DFT results

cubic CaTa₂O₆ by HSE => least vertical distance from the electrons' band to the next, near its edge, in HSE06, up to 5 eV 0.00 eV
Zr4Cu3 [I4/mmm], (105) surface by r²SCAN => surface energy 1.84 J/m²
Sc₅GaTe₄ (scandium gallium telluride) [I4/m, #87] by r2SCAN+rVV10 => density 5.46 g/cm³, energy above competing phases 34 meV/atom, cohesive energy 4.62 eV/atom, states at Fermi level 0.44 per eV per atom
RbTl₃O₅ (rubidium thallium oxide) [Pnma, #62], (001) facet by r²SCAN => adsorption energy of H2O on a metal or metalloid ion -0.77 eV
scheelite-type HfSiO₄ by r2SCAN+rVV10 => calculated band gap 5.47 eV; vs experimental value: HfSiO4 (amorphous): band gap 6.0 eV
NaAg8Al4 [I4/mmm] by r²SCAN => formation energy -0.09 eV per atom
HgBeTe₂ (mercury beryllium telluride) [I4̄2d, #122], (114) facet by r²SCAN => surface energy 0.36 J/m²
Ba₂Mg₂P₃ (barium magnesium phosphide) [C2/m, #12] by r2SCAN+rVV10 => magnetic moment 0.00 μB per atom